r²SCAN gives Sc6Si2TeSe3 (C2) an atomic volume of 21.4 Å³ per atom.
HSE predicts that NbHf5C6 (P-3m1) has a density of electronic states g(E) within roughly 0.4 eV on either side of the Fermi level of 0.157 states/eV per atom.
r²SCAN gives Fr2NaTlF6 (Fm-3m) (remark: without LO-TO splitting) a highest-frequency Γ mode without LO–TO splitting of 440 cm^-1.
r²SCAN gives NbCoMo4 (Cmm2) (remark: without LO-TO splitting) a highest-frequency Γ mode without LO–TO splitting of 271 cm^-1.